Simulation summary

Compound  System  Method  Remark  Quadrupole coupling C_Q of ¹⁷O [MHz]  Field-gradient asymmetry η
glassy InGaZnO4  O atom (neighbours Ga at 1.84 Å (which has 4 O), Ga at 1.86 Å (5 O), In at 2.16 Å (5 O); 2.59 Å from the defect) at interstitial H (charge -1; as H on metal; nearest metals Zn at 1.7 Å, In at 1.9 Å, Zn at 2.7 Å, In at 2.9 Å and Ga at 3.3 Å)  HSE06 on r2SCAN geometries  such values missed their lab check; a learned potential made the glass; usually not the lowest form at this charge; includes a lasting rearrangement of the glass  4.73  0.31